DFT results

With r²SCAN+rVV10//rev-vdW-DF2, we obtain for the reaction SiCl4* → SiCl3* + Cl* on Ni-terminated δ-Ni2Si(100) (axes b < a < c) precovered with 15.3 Si per nm² (1.05 nm² cell) (remark: the same calculation in rev-vdW-DF2 missed its lab check on clean surfaces' barriers; it binds differently on the clean surface; the clean surface's value is doubtful) an energy of the transition state less that on the clean surface, both relative to the gas of 1.06 eV.

With r2SCAN meta-GGA, we obtain for an O atom (bonded to 1 In and 2 Zn; 2.74 Å from the defect) at interstitial H (charge +1; as a hydroxyl; nearest metals Zn at 2.4 Å, Zn at 2.5 Å, Zn at 2.6 Å, Ga at 2.9 Å and Zn at 3.2 Å) in amorphous InGaZnO_x (In/Ga/Zn molar ratio 2/1/3) (remark: such values missed their lab check; a learned potential made the glass; includes a lasting rearrangement of the glass) a quadrupole coupling C_Q of ¹⁷O of 3.54 MHz and a field-gradient asymmetry η of 0.52.